Calculated properties

[HSE06] substitutional Ga on an As site near the Al2O3/GaAs(001) interface with As-terminated GaAs, 1.5 Å into the GaAs from interface 2, the lower As-terminated (001) face of GaAs against Al2O3, at a site bonded to 1 Al + 1 As + 2 Ga (remark: one site in one model; includes a wider rearrangement of the stack; not converged with the cell's size; this method missed its lab check; includes rebonding): 1D configuration coordinate offset ΔQ, charge states +2/0 = 24.0 amu^½ Å
[HSE06-D3(BJ)//r²SCAN+rVV10] m-HfO2(-111) chlorinated to 9.2 Cl per nm², reaction Hf(CF3COO)3* + Cl* + CF3COOH(g) → Hf(CF3COO)4* + HCl(g) at a top Hf atom (originally bonded to 4 O and 3 Cl), periodic surface cell, 1.31 nm² in area (remark: not checked against measurements; includes the strain of a crowded layer; may include a rearrangement of the surface): ligand uptake energy (negative = exothermic) = 0.01 eV